{"compound": "HfTa3C4", "space_group": "R-3m", "system": "neutral C interstitial, under +3% of biaxial strain in the (111) plane, 32-atom cell", "method": "DFT-PBE", "largest shift of a host atom [Å]": 0.357}
{"compound": "Zn3PbSn2P6", "space_group": "P-4m2", "system": "neutral P_i, simulation box of 24 atoms", "method": "DFT-PBE", "largest shift of a host atom [Å]": 1.671}
{"compound": "orthorhombic ditungsten carbide", "system": "neutral O_i, simulation box of 24 atoms", "method": "DFT-PBEsol", "largest shift of a host atom [Å]": 0.424}
{"compound": "o-hafnium oxide", "space_group": "Pca2_1", "system": "neutral H_i, simulation box of 24 atoms", "method": "DFT-PBEsol", "largest shift of a host atom [Å]": 0.136}
{"compound": "ZnGa2S2Se2", "space_group": "Cmm2", "system": "neutral H_i, simulation box of 28 atoms", "method": "DFT (LDA)", "largest shift of a host atom [Å]": 0.276}
{"compound": "BaSrTi2O6", "space_group": "Cm", "system": "neutral O interstitial, 30-atom cell", "method": "DFT-PBEsol", "largest shift of a host atom [Å]": 0.938}
{"compound": "Ga2AlP3", "space_group": "P-1", "system": "neutral Al_i, simulation box of 24 atoms", "method": "DFT-PBE", "largest shift of a host atom [Å]": 2.572}
{"compound": "barium aluminum tantalate", "space_group": "P4/mmm", "system": "neutral O_i, simulation box of 30 atoms", "method": "DFT (LDA)", "largest shift of a host atom [Å]": 0.686}